[optB88-vdW//rev-vdW-DF2] CH2C(CH2)O* + O* -> CH2C(CH)O* + OH* on Ru (10-15) (remark: the same calculation in rev-vdW-DF2 missed its lab check): E_a relative to separately adsorbed reactants = 1.77 eV
[optB88-vdW//rev-vdW-DF2] O-assisted conversion of the EtCp ligand on Rh(211) (EtCp* + O* → cyclo[C(CHCH3)CHCHCHCH]* + OH*) (remark: the same calculation in rev-vdW-DF2 missed its lab check): E_a relative to separately adsorbed reactants = 1.12 eV
[RPBE//rev-vdW-DF2] elementary step acac* + N2H4* -> Hacac* + NH2NH* on the Mo(110) surface, Hacac: acetylacetone (enol), acac: acetylacetonate (remark: a lower minimum lies just before the saddle): E_a relative to separately adsorbed reactants = 0.88 eV
[optB88-vdW//rev-vdW-DF2] conversion of the adsorbates Al(CH3CH(CH2)CH3)3I and ScI2 into the adsorbates Al(CH3CH(CH2)CH3)2I and Sc(CH3CH(CH2)CH3)I2 on Al3Sc(111) terminated by a mixed Al–Sc layer (remark: the same calculation in rev-vdW-DF2 missed its lab check; an adsorbate has partly split; the saddle is only one stage's, and another may be higher; the barrier may be too low, as DFT didn't follow the whole path; DFT didn't follow the whole path): E_a relative to separately adsorbed reactants = 0.26 eV